Calculated properties

Sc-doped CaTiO3 perovskite with 1 Sc on Ti sites and 1 interstitial hydrogen per 8 f.u., lowest arrangement found, stress-free, space group P1; PBEsol (remark: not checked against measurements); ω_min of the optical phonons at Γ (41-atom cell, nonanalytic term excluded): 65 cm-1; highest Γ-point optical phonon frequency (41-atom cell, without LO-TO splitting): 2766 cm-1